Computed values

fragmentation of a free SiS molecule into the Si⁻ anion and atomic sulfur upon electron capture; ωB97M-V//ωB97X-D3(BJ) (remark: not checked against measurements); thermodynamic threshold (T = 0 K): 5.11 eV
adsorbed Si$_2$H$_6$ on tetragonal MoSi$_2$(112) (Si termination, 7.3 O/nm² preadsorbed), simulation cell of 1.24 nm² in the surface plane; rev-vdW-DF2 (remark: the surface itself rearranges; the layer rearranges into a lower form than its reference; may include a further rebuilding of the surface); Bader charge on the adsorbate (net): 0.05 e; work function change upon adsorption, ΔΦ: -0.51 eV; largest harmonic frequency of the adsorbed species: 2194 cm⁻¹